Computed values

Within HSE, the neutral tungsten vacancy (next to 2 Mo and 6 W) in W₈Mo [#139] (27-atom cell) is found to have a density of states within about 0.4 eV of the Fermi energy of 0.426 states/eV per atom.